## MgHfPtZn (F-43m, cubic), neutral Hf-on-Pt antisite defect, 32-atom simulation cell, with respect to the elemental phases
GGA-PBEsol results
formation energy E_f: 4.29 eV

## ordered Cd0.5Zn0.5S0.875Se0.125 (P3m1, trigonal), substitutional In on the Zn site (site 3 of 4), 1 in every 12 substituted
HSE results
remark: doubtful: it includes the strain energy of another functional's geometry
energy of substitution: 1.56 eV

## ZrSnS2Se2 (P3m1, trigonal), substitutional Sb on the S site (next to 3 Zr), 1 in every 8 substituted
PET-OMAD-S+D3(BJ) (machine-learned potential) results
energy of substitution: 2.68 eV

## D03 Fe3Ga, substitutional vanadium on the Ga site, 1 in every 8 substituted
r²SCAN+rVV10 results
remark: doubtful
mean density of states in a window of roughly ±0.4 eV centred on EF: 0.686 states/eV per atom
near-EF spin polarization: -49.05 %
cell spin magnetic moment: 58.94 μB
maximum local spin moment: 2.743 μB

## In7P2As4Sb (R3m), neutral Sb-on-As antisite (site 3 of 4), 42-atom cell, from the pure elements
SG4 results
remark: doubtful: it includes the strain energy of another functional's geometry
formation energy E_f: 0.35 eV

## TiTa2AlC2 (P63/mmc, hexagonal)
HSE results
mean density of states in a window of roughly ±0.4 eV centred on EF: 0.232 states/eV per atom

## CaMnRhP2 (I-4m2, tetragonal), (100)-oriented surface, 5.9 Å slab
HSE results
remark: doubtful
workfunction: 3.88 eV

## CuC4N2H4Cl2, neutral C-on-N antisite in a sheet, 26-atom cell
GGA-PBEsol results
cell spin magnetic moment: 1 μB
maximum local spin moment: 0.516 μB

## Ba2InO3Cl (P4/nmm, tetragonal), (100)-oriented surface, 6.3 Å slab
r²SCAN results
average nearest-neighbor distance: 2.388 angstrom
z_max − z_min of the slab's atomic positions: 4.359 angstrom
minimum interatomic distance: 2.082 angstrom

## Zr4Ti3N7 (P-1, triclinic), substitutional Fe on the Ti site (site 2 of 2), 1 in every 6 substituted
HSE results
mean density of states in a window of roughly ±0.4 eV centred on EF: 0.268 states/eV per atom
near-EF spin polarization: -5.59 %
cell spin magnetic moment: 3.343 μB
maximum local spin moment: 3.462 μB

## TiNiAl5 (P4/mmm), Ag substituting for Ni, 1 in 4
r²SCAN results
length of lattice vector a: 4.091 angstrom
length of lattice vector c: 6.537 angstrom
average bond length at the dopant site (8 nearest neighbors): 2.549 angstrom
ΔV_atom/V_atom: 2.763 %

## CaCu4In (F-43m), neutral N interstitial, 24-atom cell
LDA results
mean density of states in a window of roughly ±0.4 eV centred on EF: 0.389 states/eV per atom

## TiNbV4 (F-43m, cubic), substitutional Ta on the Nb site, 1 in every 4 substituted
GGA-PBEsol results
mean density of states in a window of roughly ±0.4 eV centred on EF: 1.593 states/eV per atom

## InAlN2 (Cm), B substituting for Al (site 2 of 3), 1 in 8
r²SCAN+rVV10 results
remark: doubtful: the cell isn't fully relaxed
energy of substitution: 1.84 eV

## BaGaGe (P63/mmc, hexagonal), substitutional Si on the Ge site, dopant: Si, 25%
HSE results
mean density of states in a window of roughly ±0.4 eV centred on EF: 0.379 states/eV per atom

## InGa3AlP5 (Imm2), (100) surface, 7.8 Å film
HSE results
computed Eg (direct): 2.274 eV